With r²SCAN+rVV10, we obtain for a TiNiSn (110)/ZnTe (110) stack a work of separation W$_{sep}$ of 2.01 J m-2, a closest atomic contact across the interface of 2.53 Å and an interface dipole Δ of 0.19 eV.
With r²SCAN+rVV10, we obtain for a LaMg$_3$ (110)/HgCdTe$_2$ (112) [zincblende (110)] stack (remark: this method failed a lab check: work of separation) a work of separation W$_{sep}$ of 1.45 J m-2.
Calculations on a TaN (10$\bar{1}$0) (P$\bar{6}$m2)/ZnSe (110) stack with r²SCAN+rVV10 (remark: this method failed a lab check: work of separation) yield a work of separation W$_{sep}$ of 0.34 J m-2.
With r²SCAN+rVV10, we obtain for Fd-3m LaNi2(110) on P63/mmc MnSb(10-10) a work of separation W$_{sep}$ of 2.34 J m-2, a closest atomic contact across the interface of 2.49 Å and a ΔΦ (LaNi$_2$ relative to MnSb) of -1.83 eV.
With r²SCAN+rVV10, we obtain for a BaNb$_7$O$_9$ (001)/rhombohedral GeTe (11$\bar{2}$0) stack (remark: this method failed a lab check: work of separation) a work of separation W$_{sep}$ of 0.80 J m-2.
Calculations on a tetragonal GeO$_2$ (100)/SrZn$_2$As$_2$ (0001) stack with r²SCAN+rVV10 yield a work of separation W$_{sep}$ of 0.40 J m-2, a closest atomic contact across the interface of 2.28 Å and an interface dipole Δ of 0.88 eV.
With r²SCAN+rVV10, we obtain for an Ag$_2$ZnSiO$_4$ (010)/BaWO$_4$ (101) stack a work of separation W$_{sep}$ of 0.79 J m-2, a closest atomic contact across the interface of 2.05 Å and an interface dipole Δ of 2.01 eV.
With r²SCAN+rVV10, we obtain for an Y$_2$C (0001)/cubic GeTe (111) stack (remark: this method failed a lab check: work of separation) a work of separation W$_{sep}$ of 2.33 J m-2.
Calculations on a hexagonal CdS (11$\bar{2}$0)/SnTe (100) stack with r²SCAN+rVV10 yield a work of separation W$_{sep}$ of 0.34 J m-2, a closest atomic contact across the interface of 2.70 Å and an interface dipole Δ of 0.23 eV.
Calculations on Pm-3n V3Sb(110) on P21/c La2SiO5(100) with r²SCAN+rVV10 (remark: this method failed a lab check: work of separation) yield a work of separation W$_{sep}$ of 1.86 J m-2.
Calculations on the interface between Ir (111) and WSi$_2$ (110) (molybdenum disilicide structure) with r²SCAN+rVV10 (remark: this method failed its lab check) yield a work of separation W$_{sep}$ of 5.20 J m-2, a work of adhesion (limited to the metal's work of cohesion) of 5.20 J m-2 and a contact angle of 38 °.
Calculations on a Nb$_5$Se$_4$ (110)/Nb$_3$Si$_2$ (100) stack with r²SCAN+rVV10 yield a work of separation W$_{sep}$ of 2.67 J m-2, a closest atomic contact across the interface of 2.53 Å and a ΔΦ (Nb$_5$Se$_4$ relative to Nb$_3$Si$_2$) of 0.21 eV.